1. tetragonal Mg8Ni (space group I4/mmm, tetragonal): r2SCAN atomic volume 20 Å³ per atom
2. triclinic TeO2 (space group P-1, triclinic): r2SCAN+rVV10 elastic shear modulus 18.4 GPa, Young's modulus of elasticity 47.3 GPa, Poisson's ratio (μ) 0.29, calculated density 5.87 g/cm3, K 33.5 GPa, A^U 8.2; vs experiment: TeO2 (P41212): Poisson's ratio = 0.33; TeO2 (amorphous): Young's modulus = 50.7 GPa (298 K, ultrasonic); TeO2 (paratellurite, P41212): shear modulus = 20.4 GPa (298 K, isotropic average), density = 5.9 g/cm³ (single crystal, 293 K); TeO2 (tetragonal, P41212): bulk modulus = 43.22 GPa (298 K, isothermal, Hill average from single-crystal constants, ultrasonic pulse)
3. tetragonal Ca2Pd4CuSb3 (space group P-4m2, tetragonal): r2SCAN free-carrier plasma energy without interband screening 4.13 eV, lowest of the three principal unscreened plasma energies 3.18 eV, lowest bulk plasmon energy 13.26 eV, localised surface plasmon Q factor (−ε1/ε2) for 633 nm light 0.40, αs (opaque sample) 42 %, fraction of daylight transmitted by a 10-nm-thick film 43 %
4. monoclinic Na3NpF7 (space group Cm, monoclinic): HSE06 calculated direct band gap 4.22 eV
5. hexagonal Nd5CuBi3 (space group P63/mcm, hexagonal): r2SCAN+rVV10 elastic shear modulus 27.1 GPa, Young's modulus of elasticity 71.1 GPa, Poisson's ratio (μ) 0.31, calculated density 9.05 g/cm3, K 62.4 GPa, A^U 0.18
6. monoclinic Y8C4O3 (space group C2/m, monoclinic): r2SCAN C44 94.8 GPa, C55 97.4 GPa, C66 93.4 GPa, C15 4.6 GPa, C25 0.7 GPa, C35 2.9 GPa
7. MoGeSi (space group P4/nmm): r2SCAN electron occupation of the 4d subshell per molybdenum atom 5.5, normalized first moment of the occupied Mo 4d projected density of states about EF -2.74 eV, electron occupation of the 4s subshell per germanium atom 1.3, normalized first moment of the occupied Ge 4s projected density of states about EF -8.62 eV, electron occupation of the 4p subshell per germanium atom 2.6, normalized first moment of the occupied Ge 4p projected density of states about EF -3.34 eV
8. rhombohedral Ca2PbUS6 (space group R3, rhombohedral): r2SCAN+rVV10 E_above_hull 109 meV atom⁻¹, cohesive energy per atom 4.78 eV per atom, calculated density 4.57 g/cm3, ΔHf (incl. SOC) -1.570 eV per atom
9. orthorhombic Ag2MnGeTe4 (space group Pmn21, orthorhombic): r2SCAN+rVV10 electron effective mass along a 0.41 m₀, me* along c 0.50 m₀, electron effective mass me* along the b direction 1.3 m₀
10. K2NaCrF6 (space group Fm-3m): r2SCAN+U magnetization 0.25 T
11. TlAgIrBr6 (space group P312): r2SCAN+rVV10 atomic volume 30 Å³ per atom
12. monoclinic K2Ba2NpO6 (space group C2/m, monoclinic): r2SCAN+U E_above_hull 46 meV atom⁻¹, calculated density 4.88 g/cm3
13. hexagonal Y2Ni12As7 (space group P-6, hexagonal): r2SCAN calculated bandgap energy 0.0 eV
14. cubic Ag3TiTe4 (space group P-43m, cubic): r2SCAN+rVV10 total DOS at the Fermi energy calculated with SOC 0.86 per eV per atom
15. tetragonal CaRh2GaGe (space group I4mm, tetragonal): r2SCAN C11 170 GPa, C12 83.2 GPa, C13 76.0 GPa, C33 150 GPa, C44 47.8 GPa, C66 78.1 GPa
16. monoclinic Pu2VCl8 (space group C2/m, monoclinic): r2SCAN+U+rVV10 V-site Vzz 0.80 ×10²¹ V/m², vanadium electric field gradient (EFG) asymmetry parameter 0.21, absolute value of eQV_zz/h at the vanadium nucleus 1.01 MHz, maximum vanadium nuclear quadrupole resonance (NQR) frequency 0.215 MHz
17. tetragonal Li2Cu2TiS4 (space group I-42m, tetragonal): HSE06 calculated direct band gap 2.91 eV, calculated band gap with SOC 2.73 eV
18. rhombohedral Sc2NiIr3 (space group R-3m, rhombohedral): r2SCAN volume-normalized absorption cross section of a small nanosphere in water (400–700 nm) 11 μm²/μm³, volume-normalized absorption cross section of a small nanosphere in water (700–1350 nm) 3.4 μm²/μm³
19. triclinic ScSe2I2 (space group P-1, triclinic): r2SCAN+rVV10 Sc-site Vzz 0.60 ×10²¹ V/m², scandium electric field gradient (EFG) asymmetry parameter 0.35, absolute value of eQV_zz/h at the scandium nucleus 3.20 MHz, maximum scandium nuclear quadrupole resonance (NQR) frequency 0.678 MHz
20. ScPd6Ga (space group Cmmm): r2SCAN free-carrier plasma energy without interband screening 3.83 eV, lowest of the three principal unscreened plasma energies 3.35 eV, lowest bulk plasmon energy 9.42 eV, αs (opaque sample) 41 %, fraction of daylight transmitted by a 10-nm-thick film 18 %, width of the energy range where the principal components of Re ε differ in sign 0.00 eV
21. tetragonal Sc2Zr8O19 (space group P-4m2, tetragonal): GW (G0W0@r2SCAN) calculated bandgap energy 4.7 eV
22. SrAu2Zn (space group Pnma): r2SCAN electron occupation of the 5d subshell per gold atom 9.8, normalized first moment of the occupied Au 5d projected density of states about EF -4.65 eV, electron occupation of the 3d subshell per zinc atom 10, normalized first moment of the occupied Zn 3d projected density of states about EF -7.56 eV
23. BaLaNiTe3 (space group Cmcm): r2SCAN+rVV10 shifted to the HSE06 gap refractive index n along [100] at λ = 589 nm 3.25, refractive index along the b axis at 589 nm 2.93, n (E ∥ c, λ = 589 nm) 3.00
24. Sr2OSe (space group P21/c): r2SCAN+rVV10 shortest Sr–O bond length 2.42 Å, shortest Sr–Se bond length 3.11 Å